| crystal | symmetry | system | theory | result |
|---|---|---|---|---|
| rhombohedral NaLiMn2Cl6 | R3, rhombohedral | - | r2SCANh | magnetization M 1.00 Bohr magnetons per atom |
| tetragonal MgY2Ga2 | P4/mbm, tetragonal | neutral antisite yttrium on the gallium sublattice, 30-atom simulation cell | DFT-PBEsol | density of states N(E) averaged over approximately E_F ± 0.4 eV 0.669 states/eV per atom |
| scheelite-type praseodymium arsenate | - | (001) facet, film thickness 5.7 Å | DFT-PBEsol | mean distance to the closest neighbouring atom 1.816 Å; film thickness measured between the outermost atomic centers 4.625 Å |
| Mg5Zn2In | Fmmm | Sn substituting for In, 1 in 4 | hybrid DFT (HSE06) | ΔE_sub -0.08 eV |